Simulation summary

| Crystal | Case | Method | Remark | log10 of the fractional coverage of physisorbed or chemisorbed intact molecules in equilibrium with the gas at 250 °C, not counting reactions |
|---|---|---|---|---|
| bare W(110) surface | tetrakis(dimethylamido)hafnium adsorbed on a full inhibitor layer of trimethylamine (bound by NMe3 → C3H8N* + ½ H2; 3.4 per nm²), less one molecule per cell,, 1.48 nm² supercell, gas pressure 10 Pa | transition-state theory on r2SCAN+rVV10 | not checked against measurements; with estimated vibrations | -7.4 |
| bare Ru(0001) surface | tetrakis(dimethylamido)hafnium adsorbed on a full inhibitor layer of hexafluoroacetylacetone (enol) (bound by Hhfac → C5HO2F6* + ½ H2; 2.5 per nm²), 1.57 nm² supercell, gas pressure 10 Pa | transition-state theory on optB88-vdW//r2SCAN+rVV10 | not checked against measurements; with estimated vibrations | -5.6 |
| β-Si3N4(0001) with 6.0 × 10¹⁴ cm⁻² OH and 6.0 × 10¹⁴ cm⁻² NH | ethanol adsorbed, 1.50 nm² supercell, gas pressure 10 Pa | transition-state theory on optB88-vdW//r2SCAN+rVV10 | not checked against measurements; the slab has a lower form | -5.2 |
| methylated amorphous SiO2 (a model of SiOCH), with 2.8 Si-CH3 and 1.4 OH per nm² | pentakis(dimethylamido)tantalum adsorbed on a full inhibitor layer of bis(dimethylamino)dimethylsilane (bound by SiMe2(NMe2)2 + H* → SiC4H12N* + C2H7N; 0.7 per nm²), 1.45 nm² cell, gas at 10 Pa | transition-state theory on ωB97M-V//r2SCAN+rVV10 | not checked against measurements; one patch of a glass that a learned potential made; the slab may have a lower form; with estimated vibrations | -8.5 |
| amorphous HfO2 surface with an OH density of 6.7 nm⁻² | HfI4 adsorbed on a full inhibitor layer of (dimethylamino)trimethylsilane (bound by SiMe3(NMe2) + H* → SiC3H9* + C2H7N; 2.5 per nm²), less one molecule per cell,, 1.19 nm² supercell, gas pressure 10 Pa | transition-state theory on r2SCAN+rVV10 | not checked against measurements; it binds more strongly between the inhibitors; one patch of a glass that a learned potential made; with estimated vibrations | -2.6 |
| amorphous Al2O3 with 7.2 OH per nm² | butanoic acid adsorbed, 1.11 nm² cell, gas at 10 Pa | transition-state theory on ωB97M-V//r2SCAN+rVV10 | not checked against measurements; one patch of a glass that a learned potential made; the slab has a lower form | -0.8 |